Calculated properties

## Cs₂CdHgSb₂ (#187)
SCAN results
calculated E_gap: 0.00 eV

## Ti₆ZnSb₂ (#189)
PBEsol results
frequency of the lowest Γ-point optical mode (negative values denote imaginary frequencies): 107.2 cm-1
ρab (phonon-limited, 300 K): 124.9 μΩ·cm
phonon resistivity ρph parallel to c at T = 300 K: 21.40 μΩ·cm
total EPC strength λ: 0.187
electron MFP at 300 K: 5.085 nm

## Ti₃Co₂Cu (#164)
EAM (force field) results
Hill shear modulus: 31.16 GPa
isotropic Young's modulus in the Voigt–Reuss–Hill (VRH) scheme: 86.27 GPa
elastic stiffness constant C11: 212.1 GPa
elastic stiffness constant C12: 94.37 GPa
elastic stiffness constant C13: 66.53 GPa
elastic stiffness constant C33: 239.9 GPa

## lithium tetraiodoaluminate (#82)
HSE06 results
frequency of the lowest Γ-point optical mode (negative values denote imaginary frequencies): 25.26 cm-1

## Mo₂Si₃C₅ (#160), +2% biaxial strain parallel to (0001), zero out-of-plane strain
SOGGA results
average DOS within approximately ±0.2 eV of the Fermi level: 0.355 states/eV per atom
elastic strain energy: 14.00 meV atom⁻¹
mean in-plane normal stress in the tension-positive convention: 9.710 GPa

## Mg₄InGaSb₂N₈ (#6)
PBEsol results
average volume per atom: 13.4 Å3/atom

## B₄P₂AsSb (#115)
GFN1-xTB (tight binding) results
speed of sound (shear waves, polycrystal): 4.931 km s⁻¹
ΘD (elastic): 683.0 K

## Fe₆Ni₃Si₂Ge (#44)
PET-OMat-S (machine-learned potential) results
average volume per atom: 11.4 Å3/atom